First-principles data

Compound	Symmetry	Theory	Remark	ω_max(Γ) [cm⁻¹]	experiment
trigonal Sr3MnNb2O9	P-3m1	r2SCAN+U	has imaginary modes; without LO-TO splitting	843	-
hexagonal Nd3CuGeS7	P6_3	DFT (r2SCAN)	without LO-TO splitting	426	-
rhombohedral CrTa3(PO4)6	R3	r2SCAN+U	without LO-TO splitting	1302	-
NaBa2Nb5O15	P4bm	DFT (r2SCAN)	has imaginary modes; without LO-TO splitting	901	-
RhSbP	P21/c	DFT (r2SCAN)	without LO-TO splitting	426	-
orthorhombic CrThS3	Pnma	DFT (r2SCAN)	without LO-TO splitting	356	-
orthorhombic CsPd2F5	Imma	DFT (r2SCAN)	without LO-TO splitting	520	-
Ta2O5	Pmmn	DFT (r2SCAN)	without LO-TO splitting	1005	-
SnVO4	I41md	r2SCAN+U	without LO-TO splitting	796	-
orthorhombic Sr2PO3N	Pnma	DFT (r2SCAN)	has imaginary modes; without LO-TO splitting	1123	-
tetragonal Ba2HfS4	I4/mmm	r2SCAN+rVV10	without LO-TO splitting	370	-
monoclinic vanadium(IV) oxide (VO2)	C2/m	r2SCAN+U	without LO-TO splitting	714	VO2 (low-temperature phase, P21/c): highest zone-centre phonon 710 cm⁻¹ (infrared-active, E perpendicular to a_m, infrared spectroscopy)